DFT results

When the (11-20) surface of In2GaAl2As5 [R3m] (8.3 Å film) is calculated with MACE-MPA-0 (machine-learned potential), the surface formation energy is 0.49 J m⁻².
We ran PBE on Zr<sub>4</sub>CaSrBa<sub>2</sub>O<sub>12</sub> [I4/mmm, #139] and found that its average electron effective mass is 0.51 m0.